Calculated properties

DFT-HSE06 run on rhombohedral Ca2AuO2Cl [#166], +2% biaxial strain in the (0001) plane finished: unit-cell edge length a = 3.839 Å, c lattice constant = 27.62 Å, theoretical density = 4.870 g cm⁻³, mean NN distance = 2.268 Å, minimum distance from Ca to its nearest neighbors = 2.282 Å, longest center-to-vertex distance in the Ca coordination polyhedron = 2.282 Å
DFT-r2SCAN run on Nb3Co4Ge4 [Immm] finished: unit-cell edge length a = 3.762 Å, b-axis length = 6.470 Å, c lattice constant = 12.43 Å, theoretical density = 8.837 g cm⁻³, mean NN distance = 2.420 Å
DFT-HSE06 run on Ba2LaRuO6 [R-3], +2% uniaxial strain along [0001] finished: unit-cell edge length a = 6.018 Å, c lattice constant = 14.93 Å, theoretical density = 6.495 g cm⁻³, mean NN distance = 2.155 Å, minimum distance from Ru to its nearest neighbors = 1.951 Å, longest center-to-vertex distance in the Ru coordination polyhedron = 1.951 Å
DFT-PBEsol run on tetragonal iron distannide [#140], -0.8% biaxial strain in the (001) plane finished: unit-cell edge length a = 6.382 Å, c lattice constant = 5.275 Å, theoretical density = 9.064 g cm⁻³, mean NN distance = 2.699 Å, minimum distance from Sn to its nearest neighbors = 2.729 Å, longest center-to-vertex distance in the Sn coordination polyhedron = 3.379 Å [measured: unstrained FeSn2 (C16, I4/mcm): a = 6.539, c = 5.325 Å]
r²SCAN+rVV10 run on monoclinic SnPb7Se4Te4 [#6], -2.4% biaxial strain in the (010) plane finished: unit-cell edge length a = 8.708 Å, b-axis length = 4.533 Å, c lattice constant = 13.05 Å, theoretical density = 8.175 g cm⁻³, mean NN distance = 3.052 Å, minimum distance from Sn to its nearest neighbors = 2.987 Å
DFT-r2SCAN run on NiRu3Co2 [Amm2] finished: unit-cell edge length a = 4.149 Å, b-axis length = 2.629 Å, c lattice constant = 13.50 Å, theoretical density = 10.82 g cm⁻³, mean NN distance = 2.554 Å, minimum distance from Ru to its nearest neighbors = 2.550 Å
DFT-r2SCAN run on tetragonal yttrium bismuth oxide YBiO4 [#141], -2.4% biaxial strain in the (001) plane finished: unit-cell edge length a = 7.137 Å, c lattice constant = 7.110 Å, theoretical density = 6.638 g cm⁻³, mean NN distance = 2.031 Å, minimum distance from O to its nearest neighbors = 1.989 Å, longest center-to-vertex distance in the O coordination polyhedron = 1.989 Å
DFT-r2SCAN run on orthorhombic calcium gallium oxide Ca2Ga2O5 [#46] finished: unit-cell edge length a = 14.62 Å, b-axis length = 5.589 Å, c lattice constant = 5.365 Å, theoretical density = 4.539 g cm⁻³, mean NN distance = 1.979 Å, minimum distance from Ca to its nearest neighbors = 2.316 Å
HSE06+D3 run on triclinic InSeCl7 [#1], at 4 GPa finished: unit-cell edge length a = 6.091 Å, b-axis length = 7.897 Å, c lattice constant = 9.374 Å, theoretical density = 3.368 g cm⁻³, mean NN distance = 2.249 Å, minimum distance from In to its nearest neighbors = 2.293 Å
DFT-r2SCAN run on tetragonal Pt4Zn3Al intermetallic [#139] finished: unit-cell edge length a = 4.026 Å, c lattice constant = 13.99 Å, theoretical density = 14.69 g cm⁻³, mean NN distance = 2.650 Å
r²SCAN+D3(BJ) run on orthorhombic hafnium zirconium selenide HfZrSe10 [#38], -2.4% biaxial strain in the (001) plane finished: unit-cell edge length a = 12.04 Å, b-axis length = 3.604 Å, c lattice constant = 13.87 Å, theoretical density = 5.848 g cm⁻³, mean NN distance = 2.532 Å, minimum distance from Hf to its nearest neighbors = 2.695 Å
DFT-HSE06 run on tetragonal Cs2HfBr5I [#107], -2% biaxial strain in the (110) plane finished: unit-cell edge length a = 7.980 Å, c lattice constant = 11.06 Å, theoretical density = 4.580 g cm⁻³, mean NN distance = 2.921 Å, minimum distance from Cs to its nearest neighbors = 3.918 Å, longest center-to-vertex distance in the Cs coordination polyhedron = 4.006 Å
DFT-PBEsol run on monoclinic Rh2Co intermetallic [#12], +0.75% uniaxial strain along [010] finished: unit-cell edge length a = 9.557 Å, b-axis length = 2.671 Å, c lattice constant = 6.176 Å, theoretical density = 11.52 g cm⁻³, mean NN distance = 2.553 Å, minimum distance from Rh to its nearest neighbors = 2.543 Å
DFT-r2SCAN run on orthorhombic ruthenium gallium boride Ru3Ga2B2 [#65] finished: unit-cell edge length a = 3.041 Å, b-axis length = 17.85 Å, c lattice constant = 2.915 Å, theoretical density = 9.744 g cm⁻³, mean NN distance = 2.253 Å, minimum distance from Ru to its nearest neighbors = 2.268 Å
DFT-r2SCAN run on tetragonal silver mercury aluminum selenide AgHg2AlSe4 [#121] finished: unit-cell edge length a = 6.093 Å, c lattice constant = 11.65 Å, theoretical density = 6.540 g cm⁻³, mean NN distance = 2.504 Å
DFT-PBEsol run on rosiaite-type lead metaantimonate, -0.75% uniaxial strain along [1-100] finished: unit-cell edge length a = 5.309 Å, c lattice constant = 5.379 Å, theoretical density = 6.878 g cm⁻³, mean NN distance = 2.067 Å, minimum distance from Pb to its nearest neighbors = 2.553 Å, longest center-to-vertex distance in the Pb coordination polyhedron = 2.555 Å [measured: unstrained PbSb2O6 (PbSb2O6 type, P-31m): a = 5.3, c = 5.37 Å]
DFT-HSE06 run on orthorhombic Al5As4Sb [#44], +2.4% biaxial strain in the (001) plane finished: unit-cell edge length a = 4.179 Å, b-axis length = 20.92 Å, c lattice constant = 5.634 Å, theoretical density = 3.752 g cm⁻³, mean NN distance = 2.496 Å, minimum distance from Al to its nearest neighbors = 2.474 Å
r²SCAN+rVV10 run on orthorhombic copper silver molybdenum telluride CuAg3Mo2Te8 [#22] finished: unit-cell edge length a = 11.85 Å, b-axis length = 12.02 Å, c lattice constant = 12.15 Å, theoretical density = 6.138 g cm⁻³, mean NN distance = 2.606 Å, minimum distance from Ag to its nearest neighbors = 2.726 Å
DFT-PBEsol run on orthorhombic V5Co intermetallic [#65] finished: unit-cell edge length a = 2.928 Å, b-axis length = 12.24 Å, c lattice constant = 4.124 Å, theoretical density = 7.049 g cm⁻³, mean NN distance = 2.489 Å
DFT-r2SCAN run on tetragonal In4SbSe3 [#139], +0.5% biaxial strain in the (001) plane finished: unit-cell edge length a = 5.955 Å, c lattice constant = 11.73 Å, theoretical density = 6.531 g cm⁻³, mean NN distance = 2.918 Å, minimum distance from Se to its nearest neighbors = 2.880 Å, longest center-to-vertex distance in the Se coordination polyhedron = 2.978 Å
r²SCAN+D3(BJ) run on monoclinic hafnium platinum telluride HfPt4Te10 [#12], at 3 GPa finished: unit-cell edge length a = 22.98 Å, b-axis length = 3.984 Å, c lattice constant = 8.773 Å, theoretical density = 9.916 g cm⁻³, mean NN distance = 2.698 Å, average distance from the Hf site to its 6 nearest neighbors = 2.821 Å
DFT-r2SCAN run on Cd2Zn3SeSTe3 [Cm] finished: unit-cell edge length a = 35.21 Å, b-axis length = 4.289 Å, c lattice constant = 7.420 Å, theoretical density = 5.436 g cm⁻³, mean NN distance = 2.568 Å
DFT-r2SCAN run on orthorhombic yttrium iridium telluride Y4IrTe3 [#65] finished: unit-cell edge length a = 8.847 Å, b-axis length = 12.31 Å, c lattice constant = 4.217 Å, theoretical density = 6.731 g cm⁻³, mean NN distance = 2.930 Å
DFT-r2SCAN run on orthorhombic WIr2Co intermetallic [#40] finished: unit-cell edge length a = 4.305 Å, b-axis length = 9.356 Å, c lattice constant = 5.375 Å, theoretical density = 19.24 g cm⁻³, mean NN distance = 2.611 Å